Within r2SCAN+rVV10, ScSbTe [Pnma] is found to have a calculated density of 6.45 g/cc, an energy above the lowest-energy combination of other phases of 67 meV per atom and an E_coh of 4.13 eV per atom. O10 Si3 Sr1 Y2 [P1̄] was studied in r2SCAN+rVV10, where its calculated density equals 4.17 g/cc, its energy above the lowest-energy combination of other phases equals -9 meV per atom and its E_coh equals 6.84 eV per atom.